Computed values

| Formula | Symmetry | Case | Functional | Remark | Result |
|---|---|---|---|---|---|
| Cr4Mo4CN7 | P3m1 | +2.4% (0001) biaxial strain, out-of-plane dimension fixed | PET-MAD-S 1.6 (machine-learned potential) | - | strain energy E_s 23.45 meV/atom; mean biaxial stress (tension positive) 16.20 GPa |
| Sn3Zn2HgP6 | P-4m2 | +2% (110) biaxial strain | PET-MAD-S 1.6 (machine-learned potential) | - | strain energy E_s 5.084 meV/atom; mean biaxial stress (tension positive) 1.735 GPa |
| MoW2Si6 | C222 | +2% (001) biaxial strain | PET-OMat-S (machine-learned potential) | - | strain energy E_s 10.55 meV/atom; mean biaxial stress (tension positive) 5.928 GPa |
| Sb2S3 | - | sheet, +1.2% uniaxial strain along a shortest lattice vector | DFT-PBE | - | strain energy E_s 0.827 meV/atom; uniaxial membrane stress (negative in compression) 0.851 N/m |
| W2Se3Te | - | atomically thin sheet, uniaxial strain of +2.25% in the sheet plane, transverse to the shortest primitive vector, no Poisson relaxation | Stillinger-Weber (force field) | - | strain energy E_s 5.869 meV/atom; uniaxial membrane stress (negative in compression) 2.543 N/m |
| B2 ruthenium aluminide | Pm-3m | +2% (001) biaxial strain | MACE-MPA-0 (machine-learned potential) | - | strain energy E_s 13.06 meV/atom; mean biaxial stress (tension positive) 7.412 GPa |
| α-sodium disulfide | - | +2% (0001) biaxial strain, out-of-plane dimension fixed | PET-OMAD-S+D3(BJ) (machine-learned potential) | - | strain energy E_s 3.982 meV/atom; mean biaxial stress (tension positive) 1.430 GPa |
| GaAlO3 | R3c | -1% biaxial strain in the (0001) plane | PET-MAD-S 1.6 (machine-learned potential) | - | strain energy E_s 3.052 meV/atom; mean biaxial stress (tension positive) -5.528 GPa |
| Ni3Pd | Cmmm | uniaxial strain ε = -0.5% along [001] | MEAM (force field) | - | strain energy E_s 0.204 meV/atom; uniaxial stress σ (positive in tension) -1.087 GPa |
| rutile SnO2 | P42/mnm | +3% biaxial strain in the (001) plane | MACE-MPA-0 (machine-learned potential) | - | strain energy E_s 17.37 meV/atom; mean biaxial stress (tension positive) 7.053 GPa |
| La3ReO8 | Cmcm | +0.5% uniaxial strain along [100] | DFT-PBEsol | - | strain energy E_s 0.120 meV/atom; uniaxial stress σ (positive in tension) 0.660 GPa |
| Ga3NO3 | R-3m | +2% [11-20] uniaxial strain, lateral dimensions fixed | CHGNet 0.3.0 (machine-learned potential) | - | strain energy E_s 2.817 meV/atom; uniaxial stress σ (positive in tension) 4.313 GPa |
| lead chloride | - | atomically thin sheet, +1.5% equibiaxial in-plane strain | WC | - | strain energy E_s 1.579 meV/atom; average in-plane stress σ_2D (+ tensile, − compressive) 0.315 N/m |
| Ba2SbI | P4/mmm | +2.4% (001) biaxial strain, out-of-plane dimension fixed | PET-OMAD-S (machine-learned potential) | - | strain energy E_s 9.746 meV/atom; mean biaxial stress (tension positive) 1.400 GPa |
| GaIn3As4 | P-43m | uniaxial strain ε = -0.8% along [111] | MACE-MPA-0 (machine-learned potential) | - | strain energy E_s 0.470 meV/atom; uniaxial stress σ (positive in tension) -0.666 GPa |
| Cr4AlCuS8 | F-43m | +1% (111) biaxial strain | MACE-MPA-0 (machine-learned potential) | - | strain energy E_s 1.820 meV/atom; mean biaxial stress (tension positive) 1.638 GPa |
| HgZnSe2 | P3m1 | -0.8% biaxial strain in the (0001) plane | DFT-PBE | - | strain energy E_s 1.086 meV/atom; mean biaxial stress (tension positive) -0.666 GPa |
| Zn7S4Se3 | R3m | -1.2% biaxial strain in the (0001) plane | DFT-PBEsol | - | strain energy E_s 2.988 meV/atom; mean biaxial stress (tension positive) -1.812 GPa |
| Cd2SSe | R3m | +0.5% biaxial strain in the (0001) plane | Stillinger-Weber (force field) | - | strain energy E_s 0.511 meV/atom; mean biaxial stress (tension positive) 0.620 GPa |
| Sn2Pb2Au | Ccc2 | +2% (001) biaxial strain | MACE-MPA-0 (machine-learned potential) | - | strain energy E_s 3.376 meV/atom; mean biaxial stress (tension positive) 0.942 GPa |
| GeSi2 | Imm2 | +1.6% (001) biaxial strain, out-of-plane dimension fixed | DFT (LDA) | - | strain energy E_s 6.600 meV/atom; mean biaxial stress (tension positive) 3.154 GPa |
| K3NbO8 | I-42m | +1% biaxial strain in the (110) plane | PET-OMAD-S (machine-learned potential) | - | strain energy E_s 0.288 meV/atom; mean biaxial stress (tension positive) 0.314 GPa |
| Ni5FeO6 | C2/m | +1% (001) biaxial strain | SevenNet-0 (machine-learned potential) | not the ground state | strain energy E_s 1.434 meV/atom; mean biaxial stress (tension positive) 2.386 GPa |
| laitakarite (Bi4Se3) | R-3m | +1.6% (0001) biaxial strain, out-of-plane dimension fixed | GFN1-xTB (tight binding) | - | strain energy E_s 7.286 meV/atom; mean biaxial stress (tension positive) 2.534 GPa |